- bixbyite In2O3 in Ia-3, Hf on In's site next to a vacancy of In, charge -1, spin 1/2, on the In site with 6 O at a mean 2.18 Å and the In site with 6 O at a mean 2.19 Å, about C1 symmetry, nucleus: In with 6 O at 2.14 to 2.20 Å, 4.5 Å from the atom with the most spin: HSE06 (remark: this charge is never the stable one) NQCC of ¹¹⁵In 150 MHz, asymmetry parameter η 0.25, spin-up minus spin-down electron count in the atom's Voronoi cell 0.000 electrons, PAW-sphere s spin population of the atom -0.001 electrons, d-projected spin magnetization within the atom's PAW sphere 0.001 electrons